Calculated properties

A freestanding sheet of FeCl2 (using the MgCl2 cell parameters) was studied in HSE06 (remark: doubtful: the run may have ended in a false, metastable or unconverged electronic or spin state), where its computed Eg equals 0.00 eV.